| Compound | Space group | System | Method | Remark | Surface energy [J m-2] | experimental value |
|---|---|---|---|---|---|---|
| Rb<sub>10</sub>Pt<sub>9</sub>S<sub>14</sub>(11-20) | R3m, no. 160 | - | r²SCAN | - | 0.70 | - |
| Ti<sub>3</sub>NbN<sub>4</sub>(10-13) | P6<sub>3</sub>/mmc, no. 194 | - | r²SCAN | - | 2.16 | - |
| Sc<sub>2</sub>GaAl<sub>5</sub>(111) | P4/mmm, no. 123 | - | r2SCAN+rVV10 | - | 1.61 | - |
| Sc<sub>4</sub>SbI<sub>5</sub>(001) | C2/m, no. 12 | - | GGA-PBEsol | - | 0.16 | - |
| Al2 Hf1 Sc3 Tc2(221) surface | Pn-3m, no. 224 | - | r²SCAN | - | 1.98 | - |
| titania (TiO<sub>2</sub>) | P321, no. 150 | (10-10) face | r²SCAN | - | 1.06 | TiO2 (rutile, P42/mnm): mean surface energy = 2.2 J/m² (anhydrous surface) |
| alpha-pentatantalum trisilicide(213) | - | - | r²SCAN | - | 2.45 | - |
| CaPbCu<sub>2</sub>SnTe<sub>4</sub>(110) | P1, no. 1 | - | r2SCAN+rVV10 | - | 0.42 | - |
| YTaOsPtSb<sub>2</sub>(010) | Pmn2<sub>1</sub>, no. 31 | - | r²SCAN | - | 1.30 | - |
| SrNiH3 | P63/mmc | (10-11) surface, no spin | r²SCAN | - | 0.82 | - |
| Ta<sub>2</sub>Re<sub>4</sub>B<sub>3</sub>(312) | Ima2, no. 46 | - | r2SCAN+rVV10 | - | 3.27 | - |
| Cd<sub>3</sub>ZnSn<sub>4</sub>As<sub>8</sub>(100) | P-4, no. 81 | - | r2SCAN+rVV10 | - | 0.75 | - |
| CaTe2 | Pnnm | (121) surface | r²SCAN | perhaps lowered by a distortion | 0.40 | - |
| TbReCo(110) | Cmcm, no. 63 | - | r²SCAN | - | 1.59 | - |
| HfTaNi(201) | P4/mbm, no. 127 | no spin | r²SCAN | - | 2.42 | - |
| Rb<sub>2</sub>Ba<sub>2</sub>Mg<sub>7</sub>Ga<sub>4</sub>F<sub>24</sub>(01-11) | P-3m1, no. 164 | - | r²SCAN | - | 0.49 | - |
| Be<sub>2</sub>B<sub>2</sub>O<sub>5</sub>(121) | Imm2, no. 44 | - | r²SCAN | may be polar | 1.08 | - |
| α-strontium germanate(10-1) | - | - | r²SCAN | - | 0.67 | - |
| CsRb8AuO | Cmcm | (031) surface | r²SCAN | - | 0.09 | - |
| La<sub>3</sub>Ga<sub>3</sub>Al<sub>2</sub>O<sub>12</sub>(110) | Ia-3d, no. 230 | - | r²SCAN | - | 1.25 | - |
| Ca2MgTe3 | P2/m | (100) surface | r2SCAN+rVV10 | - | 0.52 | - |
| Rb<sub>4</sub>O(102) | I4/mmm, no. 139 | - | r2SCAN+rVV10 | - | 0.16 | - |
| Ac<sub>2</sub>Be<sub>2</sub>O<sub>5</sub>(11-1) | C2/c, no. 15 | - | r²SCAN | - | 1.10 | - |
| Tb4FeCr3O12 | P21/c | (010) surface | r2SCAN+rVV10 | - | 1.99 | - |
| iron silicon sulfide (Fe<sub>2</sub>SiS<sub>4</sub>) | P-42m, no. 111 | (210) face | r²SCAN | perhaps lowered by a distortion | 0.62 | - |
| Hf<sub>2</sub>Nb<sub>5</sub>Tc(112) | Pmm2, no. 25 | - | r²SCAN | - | 2.22 | - |
| CaLaAgS<sub>3</sub>(213) | Pnma, no. 62 | - | r²SCAN | - | 0.69 | - |
| MgGaAlO<sub>4</sub>(121) | Imma, no. 74 | - | r²SCAN | may be polar | 1.80 | - |
| lead zirconium oxide (PbZrO<sub>3</sub>) | Imma, no. 74 | (101) face | r²SCAN | - | 0.78 | - |
| Zr<sub>4</sub>O<sub>5</sub>N<sub>2</sub>(101) | I4cm, no. 108 | - | r²SCAN | - | 1.62 | - |
| Cs<sub>2</sub>Rb<sub>2</sub>Te<sub>3</sub>S<sub>3</sub>(011) | P1, no. 1 | - | r2SCAN+rVV10 | - | 0.29 | - |
| Sr<sub>3</sub>Pd<sub>2</sub>Cu(01-12) | P-3m1, no. 164 | - | r²SCAN | - | 0.62 | - |